Crystal, Symmetry, Case, Method, Remark, Result
AuCuIn, Cmcm, +2% biaxial strain in the (001) plane, LDA, -, density of states N(E) averaged over approximately EF ± 0.2 eV 0.280 states/eV per atom
BaCaF2Cl2, P4mm, uniaxial [001] strain of +0.8%, LDA, -, average transverse strain -0.297 %
CuBiO2, P4mm, -, SevenNet-l3i5 (machine-learned potential), -, VRH shear modulus G 11.93 GPa; Hill-averaged Young's modulus 33.09 GPa; elastic stiffness coefficient c11 118.7 GPa; elastic stiffness coefficient c12 98.96 GPa; elastic stiffness coefficient c13 41.91 GPa; elastic stiffness coefficient c33 30.05 GPa
Sr5Rh10Ni4B10, Fmmm, -, PBE, -, largest on-site spin moment 0.000 μB
In4Ga2As3Sb3, Amm2, under 1.5 GPa pressure, r²SCAN+D3(BJ), -, density of states N(E) averaged over approximately EF ± 0.4 eV 0.269 states/eV per atom
Cd2InGa3O8, R-3m, "+2.4% (0001) biaxial strain, out-of-plane dimension fixed", r²SCAN+D3(BJ), -, calculated minimum direct energy gap 1.787 eV
In2GaAlS6, P-6m2, -, PBE+D3, -, harmonic mean of the directional hole effective masses 0.822 m0
SrAl2ZrO6, R32, under 4 GPa pressure, PBE, doubtful, harmonic mean of the directional hole effective masses 1.944 m0